CaNb3O8 [Cm] was studied in PBEsol+U (remark: signs depend on the cell's orientation), where its piezoelectric stress coefficient (e11) equals 0.51 C/m², its piezoelectric stress coefficient (e12) equals 0.11 C/m², its piezoelectric stress coefficient (e13) equals 0.59 C/m², its piezoelectric stress coefficient (e15) equals -0.21 C/m², its piezoelectric stress coefficient (e24) equals -1.48 C/m² and its piezoelectric stress coefficient (e26) equals 0.18 C/m².

ZrGeTeSe3 [Cmc21] was studied in r²SCAN+rVV10 and r²SCAN (remark: signs depend on the cell's orientation), where its piezoelectric stress coefficient (e15) equals 0.03 C/m², its piezoelectric stress coefficient (e24) equals 0.13 C/m², its piezoelectric stress coefficient (e31) equals -0.25 C/m², its piezoelectric stress coefficient (e32) equals 0.15 C/m² and its piezoelectric stress coefficient (e33) equals 0.08 C/m².

Cu4In3AlSe8 [P1] was studied in r2SCAN (remark: signs depend on the cell's orientation), where its piezoelectric stress coefficient (e11) equals 0.00 C/m², its piezoelectric stress coefficient (e12) equals -0.08 C/m², its piezoelectric stress coefficient (e13) equals 0.08 C/m², its piezoelectric stress coefficient (e14) equals -0.06 C/m², its piezoelectric stress coefficient (e15) equals 0.00 C/m² and its piezoelectric stress coefficient (e16) equals -0.01 C/m².

Within r2SCAN, Lu2Ti2O7 [P2_1] (remark: signs depend on the cell's orientation) is found to have a piezoelectric stress coefficient (e34) of -0.16 C/m² and a piezoelectric stress coefficient (e36) of 0.21 C/m².

Within r2SCAN, CaMgNiH4 [P2_13] (remark: signs depend on the cell's orientation) is found to have a piezoelectric stress coefficient (e14) of -0.54 C/m².

AgBS2 [R3c] was studied in r2SCAN (remark: signs depend on the cell's orientation), where its piezoelectric stress coefficient (e15) equals 0.01 C/m², its piezoelectric stress coefficient (e22) equals 0.11 C/m², its piezoelectric stress coefficient (e31) equals -0.03 C/m² and its piezoelectric stress coefficient (e33) equals 0.12 C/m².

CdAl4As4Se [R3m] was studied in r2SCAN (remark: signs depend on the cell's orientation), where its piezoelectric stress coefficient (e15) equals 0.00 C/m², its piezoelectric stress coefficient (e22) equals 0.01 C/m², its piezoelectric stress coefficient (e31) equals 0.01 C/m² and its piezoelectric stress coefficient (e33) equals 0.06 C/m².

CaFe4(PO4)4 [P1] was studied in r²SCAN+U and HSE06 (remark: signs depend on the cell's orientation), where its piezoelectric stress coefficient (e21) equals -0.02 C/m², its piezoelectric stress coefficient (e22) equals -0.07 C/m², its piezoelectric stress coefficient (e23) equals -0.04 C/m², its piezoelectric stress coefficient (e24) equals -0.01 C/m², its piezoelectric stress coefficient (e25) equals 0.02 C/m² and its piezoelectric stress coefficient (e26) equals -0.09 C/m².